First-principles data

With DD-r2SCAN, we obtain for interstitial N in monoclinic ZrO2 (space group P21/c) (net spin 0 μB at charge +1 and 1 μB at charge 0, in a metastable form at charge +1) (remark: a lower electronic state was found; one charge is never the lowest (negative U); one vibration describes it poorly; such values missed their lab check) a HR factor, q = +1, starting at the q = 0 geometry of 42, an effective phonon frequency ħΩ for charge state +1 in the +1/0 configuration coordinate diagram of 48 meV and an effective phonon frequency ħΩ for charge state 0 in the +1/0 configuration coordinate diagram of 36 meV. With HSE, we obtain for Sb substituting for Ga (Sb_Ga) in 3C-GaP (minimum-energy configuration at every charge state) (remark: it may have changed its form; not checked against measurements) a change in defect formation energy at -2% biaxial strain in the (001) plane for charge state 0 of 146 meV and a strain-induced shift in formation energy for charge state q = 0, uniaxial stress along [110], ε = -1% of 2 meV. Calculations on a Cl atom (bonded to Ta; Cl-Ta 2.31 Å; one of 2 alike) of intact adsorbed TaCl5 on clean (-111) face of HfO2 in the monoclinic phase (surface concentration Γ = 0.76 nm⁻²) with r2SCAN+rVV10 yield a vertical position with respect to the top non-H surface atom prior to adsorption of 2.3 Å. With harmonic transition-state theory on optB88-vdW//rev-vdW-DF2, we obtain for the reaction Mo(C6H6)* → Mo* + C6H6* on Si-terminated Mo5Si3(110) (remark: the same calculation in rev-vdW-DF2 missed its lab check on barriers; only an estimate, as no saddle converged) a decadic logarithm of the forward rate coefficient in s⁻¹ at 200 °C of -13.2, a decadic logarithm of the forward rate coefficient in s⁻¹ at 300 °C of -8.7 and a decadic logarithm of the forward rate coefficient in s⁻¹ at 400 °C of -5.5.